Compound & Space group & System & Method & Remark & ΔEf [eV per atom] \\
\hline
ZrTi2N3 & P-3m1 & P3m1 order with 17% unlike pairs & optB86b-vdW & doubtful: it includes the strain energy of another functional's geometry & -1.93 \\
Cu5In4Sn intermetallic & Cm, monoclinic & - & GGA-PBEsol & - & 0.07 \\
Pt2GeSi & Pmn21, orthorhombic & - & GGA-PBEsol & - & -0.62 \\
GaB2N2Sb & P3m1, trigonal & - & PET-OMAD-S (machine-learned potential) & - & 0.06 \\
NbPbS2 (niobium lead sulfide) & P63/mmc, hexagonal & - & GGA-PBE & doubtful: it includes the strain energy of another functional's geometry & -0.91 \\
Pb5Zr3Sn2O15 (lead zirconium tin oxide) & R3m, rhombohedral & - & MACE-MPA-0 (machine-learned potential) & - & -2.17 \\
La2Co2GaAs & Imm2 & - & GGA-PBEsol & - & -0.61 \\
GaAl2AsSb2 & P3m1, trigonal & - & PET-OMAD-S (machine-learned potential) & - & -0.19 \\
Al3GaO6 & R3 & - & GGA-PBEsol & - & -2.81 \\
LiO4I & I41/a, tetragonal & - & SevenNet-0 (machine-learned potential) & - & -0.69 \\
TeCr3O8 & Pm, monoclinic & - & r2SCAN+rVV10 & doubtful: it includes the strain energy of another functional's geometry & -1.79 \\
Cu2CdGeO4 & P-3m1, trigonal & - & PBE+D3(BJ) & - & -0.64 \\